At the HSE06 hybrid DFT level, F_O in low-density a-InGaZnO4 (4.75 g/cm³) (remark: a learned potential made the glass; not checked against measurements; a lower hop is often missed; one hop doesn't show how mobile it is) shows a σ(Em,min) over sites, F single hop, q = +1 of 0.47 eV. At the DD-PBE0 level, an O vacancy in amorphous In-Sn-Zn oxide (In:Sn:Zn = 1:1:1) (remark: a learned potential made the glass; not checked against measurements; only 9 of 24 sites gave a value; in r2SCAN it would probably ionise first at most sites; a larger cell would probably lower r2SCAN's barrier at most sites) shows a σ over sites of the lowest single-hop barrier for vacancy migration, charge 0 of 0.69 eV. At the HSE06 hybrid DFT level, F interstitial in amorphous In-Ga-Zn-O (In:Ga:Zn = 3:1:2) (remark: a learned potential made the glass; not checked against measurements; a lower hop is often missed; one hop doesn't show how mobile it is) shows a σ(Em,min) over sites, F single hop, q = -1 of 0.46 eV. According to HISS, H interstitial in an amorphous In-Ge mixed oxide (In:Ge = 5:1 by moles of metal) (remark: a learned potential made the glass; not checked against measurements) has a site-to-site spread (SD) of the lowest single-hop O–O proton transfer barrier, q = +1 of 0.40 eV. According to HSE06 hybrid DFT, the fluorine-on-oxygen substitutional defect in amorphous indium-gallium-zinc oxide (In:Ga:Zn molar ratio of 2:2:1) (remark: a learned potential made the glass; not checked against measurements; a lower hop is often missed; one hop doesn't show how mobile it is) has a σ(Em,min) over sites, F single hop, q = +1 of 0.48 eV. According to r2SCAN meta-GGA, interstitial Cl in amorphous Ga-Zn oxide (Ga:Zn = 1:1) (remark: a learned potential made the glass; not checked against measurements; a lower hop is often missed; one hop doesn't show how mobile it is) has a σ(Em,min) over sites, Cl single hop, q = -1 of 0.65 eV. According to HSE06 hybrid DFT, a substitutional H on an O site in amorphous tin zinc oxide (Sn/Zn = 1/1) (remark: a learned potential made the glass; not checked against measurements; in r2SCAN it would probably ionise first at some sites) has an inter-site standard deviation of the lowest single-step barrier, metal-bound H to hydroxyl, charge +1 of 0.37 eV. According to HSE06 hybrid DFT, interstitial H in amorphous In-Sb oxide (In:Sb = 5:1) (remark: a learned potential made the glass; not checked against measurements; only 4 of 12 sites gave a value; a larger cell would probably lower r2SCAN's barrier at most sites) has an inter-site standard deviation of the lowest single-step barrier, metal-bound H to hydroxyl, charge -1 of 0.12 eV. At the HISS level, an O vacancy holding one H in amorphous In-La oxide (In:La = 5:1) (remark: a learned potential made the glass; not checked against measurements; in r2SCAN it would probably ionise first at some sites) shows an inter-site standard deviation of the lowest single-step barrier, metal-bound H to hydroxyl, charge +1 of 0.37 eV and a standard deviation over sites of the lowest single-hop migration barrier for H moving between metal atoms, charge state +1 of 0.51 eV. At the r2SCAN meta-GGA level, F on O's site in amorphous In-Ga-Zn oxide (In:Ga:Zn = 1:1:2) (remark: a learned potential made the glass; not checked against measurements; a lower hop is often missed; one hop doesn't show how mobile it is; the sites that gave a value needn't be typical) shows a σ(Em,min) over sites, F single hop, q = +1 of 0.44 eV. According to HSE06 hybrid DFT, interstitial O in amorphous In-Zn oxide (In:Zn = 5:1) (remark: a learned potential made the glass; not checked against measurements; it may sooner change its charge at most sites; a lower hop is often missed) has a standard deviation over sites of the lowest single-hop barrier (charge -2, the spare oxide ion moves on) of 0.33 eV and a standard deviation over sites of the lowest single-hop barrier (charge 0, the O-O bond passes to another pair of O) of 0.20 eV. According to r2SCAN meta-GGA, V_O defect in amorphous In-Sc oxide, In/Sc = 5/1 (remark: a learned potential made the glass; not checked against measurements) has a σ over sites of the lowest single-hop barrier for vacancy migration, charge +2 of 0.39 eV. According to DD-PBE0, interstitial F in amorphous Ga-Zn oxide (Ga:Zn = 2:1) (remark: a learned potential made the glass; not checked against measurements; a lower hop is often missed; one hop doesn't show how mobile it is) has a σ(Em,min) over sites, F single hop, q = -1 of 0.37 eV. At the r2SCAN meta-GGA level, interstitial H in amorphous In-Si-Zn oxide (In:Si:Zn = 3:1:2) (remark: a learned potential made the glass; not checked against measurements) shows a site-to-site spread (SD) of the lowest single-hop O–O proton transfer barrier, q = +1 of 0.22 eV. According to HSE06 hybrid DFT, O interstitial in an amorphous In-Ga mixed oxide (In:Ga = 1:1 by moles of metal) (remark: a learned potential made the glass; not checked against measurements; it may sooner change its charge at most sites; a lower hop is often missed) has a standard deviation over sites of the lowest single-hop barrier (charge 0, the O-O bond passes to another pair of O) of 0.26 eV. According to HSE06 (relaxed in HSE06), O interstitial in an amorphous In-Zn mixed oxide (In:Zn = 1:3 by moles of metal) (remark: a learned potential made the glass; not checked against measurements; it may sooner change its charge at most sites; a lower hop is often missed) has a standard deviation over sites of the lowest single-hop barrier (charge 0, the O-O bond passes to another pair of O) of 0.24 eV.